Compound; Space group; Theory; Result; expt.
MnCrO4; C2/m; r2SCAN+U; "hole effective mass at 25° from [101] 2.1 m_e; hole effective mass along the b axis 2.7 m_e"; -
C8H18Cd2Cl4N2O6; P21/c, monoclinic; r2SCAN+rVV10; bulk modulus K 25 GPa; -
ScZr2In3; Cmmm; DFT-r2SCAN; E_form -0.47 eV atom⁻¹; -
Ga2IrHf2; P4/mnc, tetragonal; DFT-r2SCAN; "Ga 4p orbital occupancy per atom 2.4; band center ε_4p − EF of occupied Ga states -3.33 eV"; -
Ag6BO8S; I41/amd, tetragonal; DFT-r2SCAN; "zz component of the B electric-field-gradient tensor in its principal axis system 0.04 ×10²¹ V/m²; ηQ(B) 0.00; absolute value of eQV_zz/h at the boron nucleus 0.040 MHz; highest nuclear quadrupole resonance frequency of boron 0.020 MHz; zz component of the S electric-field-gradient tensor in its principal axis system 0.20 ×10²¹ V/m²; ηQ(S) 0.00"; -
Sn6Te5S; C2/m; r2SCAN+rVV10; average volume per atom 30.4 Å³ per atom; -
RuNpCu2O8; Cmmm, orthorhombic; DFT-r2SCAN; total magnetic moment per atom 0.00 μ_B/atom; -
Th2TlCs3Te6; C2/m, monoclinic; r2SCAN+rVV10; "Th 5f orbital occupancy per atom 0.6; VBM-referenced center of mass of the occupied Th 5f partial DOS -1.32 eV; Te 5s orbital occupancy per atom 1.7; VBM-referenced center of mass of the occupied Te 5s partial DOS -10.33 eV; Te 5p orbital occupancy per atom 4.7; VBM-referenced center of mass of the occupied Te 5p partial DOS -1.79 eV"; -
Sr3FeSn2O9; P-3m1; DFT-HSE06; computed single-spin-channel band gap 3.51 eV; -
Zn6AgTi5; Immm, orthorhombic; DFT-r2SCAN; "Drude plasma frequency 2.81 eV; rms electron group velocity at EF 2.95 ×10⁵ m/s; λ × ρ0 19.9 ×10⁻¹⁶ Ω m²; ωp,min 1.61 eV; largest principal plasma frequency 3.96 eV; ρ × λ (best axis) 10.5 ×10⁻¹⁶ Ω m²"; -
Co5Sc12Te; Immm, orthorhombic; DFT-r2SCAN; spin contribution to the total magnetic moment with SOC 0.82 μB per formula unit; -
Rh2Ba5O9; P321, trigonal; DFT-r2SCAN; computed bandgap 0.00 eV; -
USm2K2Se6; C2/m, monoclinic; r2SCAN+rVV10; E_form -1.89 eV atom⁻¹; -
Pb(VO)2(PO4)2; P21/c; r2SCAN+U; "Pugh ratio (K/G) 2.58; longitudinal wave speed cL 5.12 km/s; shear wave velocity 2.59 km/s; vm 2.90 km/s; Debye temperature (ΘD) 371 K; minimum lattice thermal conductivity 1.1 W m-1 K-1"; -
IrMnO4; Cmmm, orthorhombic; r2SCAN+U; total magnetic moment per atom 0.35 μ_B/atom; -
Al12Cu7La2; P-3, trigonal; DFT-r2SCAN; "R at λ = 450 nm 65 %; R at λ = 550 nm 66 %; R at λ = 633 nm 65 %; R at λ = 650 nm 65 %"; -
Gd3Au3Bi4; I-43d; r2SCAN+rVV10; "shear elastic modulus 39.2 GPa; tensile modulus 101 GPa; Poisson ratio 0.29; calculated density 12.2 g/cm3; bulk modulus (K) 79.9 GPa; universal anisotropy factor AU 0.02"; -
lithium niobate; Amm2, orthorhombic; DFT-HSE06; "computed minimum vertical gap between the valence and conduction bands 3.96 eV; computed band-gap energy (incl. SOC) 3.49 eV"; LiNbO3 (R3c): smallest direct gap = 3.8 eV (single crystal, optical absorption), optical gap = 3.8 eV (single crystal, approximate, absorption edge at 330 nm)
Al9Cu2Y; I41/amd, tetragonal; DFT-r2SCAN; "Y 4d contribution to N(EF) in states per eV per Y atom 0.91; Cu 3d contribution to N(EF) in states per eV per Cu atom 0.12; Al 3p contribution to N(EF) in states per eV per Al atom 0.27"; -
ZnRh8; I4/mmm, tetragonal; DFT-r2SCAN; "unscreened plasma energy of the conduction electrons 4.89 eV; minimum unscreened plasma energy over polarizations 4.79 eV; lowest plasmon frequency 8.67 eV; localized surface plasmon resonance quality factor −ε1/ε2 at 633 nm 0.95; solar absorptance of an opaque sample 20 %; visible light transmittance of a 10 nm film 12 %"; -
V9W4; R-3m; DFT-r2SCAN; bulk resistivity times mean free path along the axis where the product is largest 21.0 ×10⁻¹⁶ Ω m²; -
Bi3TmTl4S8; R-3m, rhombohedral; r2SCAN+rVV10; energy offset between the first and second valence bands 0.29 eV; -
BiCoZr2; P21/m, monoclinic; DFT-r2SCAN; bulk modulus K 104 GPa; -
VZn2Ga; P4/mmm; DFT-r2SCAN; "shear elastic modulus 81.9 GPa; tensile modulus 197 GPa; Poisson ratio 0.20; calculated density 7.52 g/cm3; bulk modulus (K) 111 GPa; universal anisotropy factor AU 0.12"; -
Y3Mg3PdCuAl; P-6; DFT-r2SCAN; E_form -0.42 eV atom⁻¹; -
Ru2TlLiO8; R-3, rhombohedral; DFT-r2SCAN; computed band gap Eg of the nonmetallic spin channel 2.33 eV; -
Ga3PdSr2; Pmm2, orthorhombic; DFT-r2SCAN; "shear elastic modulus 22.0 GPa; tensile modulus 57.5 GPa; Poisson ratio 0.31; calculated density 5.40 g/cm3; bulk modulus (K) 45.8 GPa; universal anisotropy factor AU 0.79"; -
NpCe3Sr4N8; R-3m, rhombohedral; DFT-HSE06; computed bandgap 1.18 eV; -
Fe5Si; Cmmm; DFT-r2SCAN; "bulk resistivity times mean free path along the axis where the product is largest 13.1 ×10⁻¹⁶ Ω m²; degree of spin polarization of the current 59 %"; -
La2Ni4GeAs3; P-4m2; DFT-r2SCAN; "R at λ = 450 nm 42 %; R at λ = 550 nm 44 %; R at λ = 633 nm 46 %; R at λ = 650 nm 47 %"; -
RuCa3N3; Cmcm, orthorhombic; DFT-r2SCAN; "C44 52.5 GPa; C55 45.7 GPa; C66 55.8 GPa"; -
SnDy3C; Pm-3m, cubic; DFT-r2SCAN; band center ε_2p − EF of occupied C states -2.55 eV; -